## 1T-PtSe2 (P-3m1)
DFT (LDA) results
remark: doubtful
electronic density of states near the Fermi level (within about 0.2 eV): 0.250 states/eV per atom
⟨v<sub>F</sub>⟩: 4.019 10⁵ m/s

## MnTe (P6<sub>3</sub>/mmc), under an applied pressure of 6 GPa
rSCAN results
remark: doubtful
electronic density of states near the Fermi level (within about 0.2 eV): 0.223 states/eV per atom

## ordered Si<sub>0.5</sub>Sn<sub>0.5</sub> (Pmma), under biaxial strain of -2.4% in the (100) plane
PET-MAD-S 1.6 (machine-learned potential) results
total energy per atom referenced to zero strain: 11.24 meV/atom
average in-plane normal stress (+ tensile, − compressive): -2.821 GPa

## CdGeS2 (I4/mcm), +3.6% biaxial strain in the (001) plane
revTPSS results
DOS(E<sub>F</sub>): 0.361 states/eV per atom

## MnIr3 (Cmcm)
DFT-PBE results
electronic density of states near the Fermi level (within about 0.4 eV): 0.939 states/eV per atom
largest local spin magnetic moment μ<sub>spin</sub>: 2.296 Bohr magnetons

## ZrTaAl<sub>4</sub> (Imma)
MACE-MPA-0 (machine-learned potential) results
bulk elastic modulus: 133 GPa

## Ba<sub>3</sub>N (P6<sub>3</sub>/mcm), under uniaxial strain of +1% in the [0001] direction
DFT-PBE results
electronic density of states near the Fermi level (within about 0.2 eV): 0.782 states/eV per atom
total energy per atom referenced to zero strain: 0.638 meV/atom
axial stress under uniaxial loading (tensile positive): 0.493 GPa

## Ga<sub>2</sub>Al<sub>3</sub>PSb<sub>4</sub> (R3m), under biaxial strain of -1% in the (0001) plane
DFT (LDA) results
remark: doubtful: the gap is so narrow that the bands may be crossed or inverted
calculated band gap: 0.1 eV